First-principles data

compound & space group & system & theory & remark & result \\
\hline
Nb1 Ni2 Ti1 Zn2 & P$\bar{3}$m1 & at 20 GPa & HSE06 & - & lowest Γ-point phonon frequency excluding acoustic modes (imaginary reported as negative) 104.5 cm^-1 \\
Cu1 Si2 Zr1 & P4/nmm & - & r2SCAN & - & lowest Γ-point phonon frequency excluding acoustic modes (imaginary reported as negative) 142.5 cm^-1 \\
ReFePt & P3m1 & - & PBEsol & not the ground state & lowest Γ-point phonon frequency excluding acoustic modes (imaginary reported as negative) 80.74 cm^-1 \\
Sr2AuAs & R-3m & - & PBEsol & - & lowest Γ-point phonon frequency excluding acoustic modes (imaginary reported as negative) 62.06 cm^-1 \\
Se2 Te3 Zn5 & R3m & - & PBEsol & - & lowest Γ-point phonon frequency excluding acoustic modes (imaginary reported as negative) 31.08 cm^-1 \\
SiSe2 & Ibam & at 6 GPa & HSE06+D3(BJ) & - & lowest Γ-point phonon frequency excluding acoustic modes (imaginary reported as negative) 99.66 cm^-1 \\
Pb3 Se1 Te4 Zn2 & R3m & - & PBEsol & - & lowest Γ-point phonon frequency excluding acoustic modes (imaginary reported as negative) -39.87 cm^-1 \\
Cd3 Ge1 I8 & R$\bar{3}$m & +1% biaxial strain in the (0001) plane & LDA & - & lowest Γ-point phonon frequency excluding acoustic modes (imaginary reported as negative) 35.62 cm^-1 \\
4H-Ge & - & - & GFN1-xTB (tight binding) & - & lowest Γ-point phonon frequency excluding acoustic modes (imaginary reported as negative) 41.63 cm^-1 \\
AgTaCl6 & R-3 & at 1 GPa & PET-OMAD-S (machine-learned potential) & - & lowest Γ-point phonon frequency excluding acoustic modes (imaginary reported as negative) 52.50 cm^-1 \\
Ge1 S2 & P4$_1$2$_1$2 & - & r2SCAN & - & lowest Γ-point phonon frequency excluding acoustic modes (imaginary reported as negative) 47.75 cm^-1 \\
YScCS & P-6m2 & - & PET-OMAD-S (machine-learned potential) & - & lowest Γ-point phonon frequency excluding acoustic modes (imaginary reported as negative) 83.96 cm^-1 \\
HfRhCuSi2 & I-4m2 & - & PBEsol & - & lowest Γ-point phonon frequency excluding acoustic modes (imaginary reported as negative) 102.9 cm^-1 \\
F2 Na1 O2 & C2/m & - & HSE06 & - & lowest Γ-point phonon frequency excluding acoustic modes (imaginary reported as negative) -56.71 cm^-1 \\
Au2 F2 S1 Se1 Sr2 & P4mm & - & SevenNet-l3i5 (machine-learned potential) & - & lowest Γ-point phonon frequency excluding acoustic modes (imaginary reported as negative) -94.57 cm^-1 \\
chalcopyrite AgGaS$_2$ & I$\bar{4}$2d & +1.5% uniaxial strain along [001], other dimensions held & PBEsol & - & lowest Γ-point phonon frequency excluding acoustic modes (imaginary reported as negative) 38.17 cm^-1 \\
S2 Se4 Zr3 & P3m1 & - & r2SCAN+rVV10 & - & lowest Γ-point phonon frequency excluding acoustic modes (imaginary reported as negative) 21.76 cm^-1 \\
Ag1 Cu3 Pt1 & R3m & on the lattice of NiAgCu3 & PBEsol & - & lowest Γ-point phonon frequency excluding acoustic modes (imaginary reported as negative) 57.42 cm^-1 \\
1T-PtTe$_2$ & - & - & HSEsol & - & lowest Γ-point phonon frequency excluding acoustic modes (imaginary reported as negative) 116.9 cm^-1 \\
Co2 Si1 & Fm$\bar{3}$m & +2% biaxial strain in the (001) plane & LDA & - & lowest Γ-point phonon frequency excluding acoustic modes (imaginary reported as negative) 237.7 cm^-1 \\
Au1 Ca2 P1 & R3m & - & PBEsol & - & lowest Γ-point phonon frequency excluding acoustic modes (imaginary reported as negative) 76.78 cm^-1 \\
RbNa2SbO4 & I-42m & - & r2SCAN & - & lowest Γ-point phonon frequency excluding acoustic modes (imaginary reported as negative) 102.0 cm^-1; average high-frequency dielectric constant 2.704; directionally averaged long-wavelength refractive index 1.644; n$_e$ − n$_o$ 0.017 \\
C3 Si2 Zr1 & Imm2 & - & PBE0-1/3 & - & lowest Γ-point phonon frequency excluding acoustic modes (imaginary reported as negative) 178.2 cm^-1 \\
ZrRhPdPt & Pmmm & - & r2SCAN & - & lowest Γ-point phonon frequency excluding acoustic modes (imaginary reported as negative) 126.4 cm^-1 \\